| crystal | symmetry | system | functional | result |
|---|---|---|---|---|
| CdGeP2 chalcopyrite | - | - | GGA-PBEsol | Hill shear modulus 37.31 GPa; polycrystalline Young's modulus (Hill) 95.98 GPa; stiffness matrix element C11 111.0 GPa; stiffness matrix element C12 57.13 GPa; stiffness matrix element C13 59.25 GPa; stiffness matrix element C33 101.2 GPa |
| Zr3O | No. 182 | Zr-site Ni (Ni_Zr), substitution level 1/18 | optB88-vdW | electronic DOS in a window of about ±0.4 eV centered on the Fermi energy 0.746 states/eV per atom |